First-principles data

[GGA-PBEsol] AlSb (aluminum antimonide), substitutional As on the Sb site, neutral: radial distance R of the 4 nearest Al atoms from As = 2.52 angstrom, harmonic arsenic–aluminum stretch constant for the 4 closest aluminum atoms = 4.5 eV/Å²